crystal	case	functional	remark	site-projected s spin magnetisation (PAW sphere) [electrons]	on-site p spin magnetisation within the PAW radius [electrons]	atomic d spin population ρ_d within the PAW radius [electrons]
low-density a-InGaZnO₄ model with ρ = 5.24 g·cm⁻³	In atom (neighbours O at 2.10, 2.12, 2.14, 2.20 and 2.23 Å; nearest metal Zn at 3.01 Å; 3.61 Å from the defect) at an O vacancy holding one H (charge 0; as H on metal; the missing O was bonded to 1 In, 1 Ga and 1 Zn; nearest metals Ga at 1.7 Å, Zn at 1.9 Å, Zn at 2.9 Å, In at 3.1 Å and In at 3.6 Å)	r²SCAN	a learned potential made the glass; it may ionize in a larger cell	0.007	0.001	0.000